We ran PBEsol ΔSCF on r²SCAN+rVV10 geometries on a surface Ir atom (bonded to 9 Ir, and to S of the adsorbate; 0.1 Å above the adsorbate-free surface's top heavy atom; one of 3 alike) beside reacted SF4 (split into F3S (on Ir) and F (on Ir)) on bare Ir(111) slab (areal coverage of 0.98 per square nanometer) (remark: its lab check passed, but had no case like this; other products may be lower) and found that its Ir 4f7/2 BE (vs. EF, one-point calibration to experiment) is 60.43 eV and its binding energy offset of the iridium 4f7/2 photoemission peak from the substrate's own peak is -0.38 eV.